DFT results

formula	symmetry	functional	remark	result
rhombohedral MgSc₂Te₄	R3̄m	rVV10	without LO-TO splitting	highest-frequency Γ mode without LO–TO splitting 252 cm^-1
trigonal SrHgAsH	P3m1	revTPSS	-	direction-averaged hole mass mh (harmonic mean) 0.350 m0